Computed values

Q: What does r2SCAN give for In$_5$CuS$_8$ thiospinel (calculated at 600 K)?
A: The lattice component of thermal conductivity (κ$_l$) is 1.7 W/(m·K), the lattice thermal conductivity κ$_l$ in the absence of isotopic disorder is 1.7 W/(m·K), the κ$_{lat}$ (grain size 100 nm) is 1.2 W/(m·K), the lattice contribution to the thermal diffusivity is 0.93 mm²/s, the volumetric heat capacity at constant volume is 1.84 MJ/(m³ K) and the anharmonic linewidth/frequency (heat-capacity-weighted, %) is 6.0.